Calculated properties

Compound & Symmetry & System & Method & Result \\
\hline
ordered Sc0.5In0.5N & P4/nmm, No. 129 & - & r2SCAN & harmonic average of the effective mass of holes over crystal directions 0.508 m0 \\
AlN (aluminum nitride) & - & +2% biaxial strain in the (0001) plane, other dimensions held & PBE+D3(BJ) & harmonic average of the effective mass of holes over crystal directions 0.644 m0; strain-induced change in total energy 12.76 meV atom⁻¹; mean in-plane stress σ∥ (positive = tensile) 9.568 GPa \\